Computed values

| crystal | space group | system | functional | result |
|---|---|---|---|---|
| ScInAl<sub>2</sub>N<sub>4</sub> | P4mm, no. 99 | - | B3LYP | computed electronic band gap 2.04 eV |
| Zn<sub>2</sub>STe | P-4m2, no. 115 | +3% biaxial strain in the (001) plane | MACE-MPA-0 (machine-learned potential) | average volume per atom 25.5 Å³ per atom |
| Ga2AlP2As | Cm | - | DFT-PBEsol | harmonic average of the effective mass of holes over crystal directions 0.232 m_0; Voigt–Reuss–Hill shear modulus 47.44 GPa; Hill-averaged Young's modulus 118.8 GPa; VRH Poisson's ratio 0.253; empirical Vickers hardness estimate 7.163 GPa |
| SrGaSiH | P3m1, no. 156 | +2% biaxial strain in the (0001) plane | DFT-PBEsol | Voigt–Reuss–Hill shear modulus 42.81 GPa; Hill-averaged Young's modulus 99.15 GPa; stiffness matrix element C11 135.5 GPa; stiffness matrix element C12 25.40 GPa; stiffness matrix element C13 21.40 GPa; stiffness matrix element C33 59.90 GPa |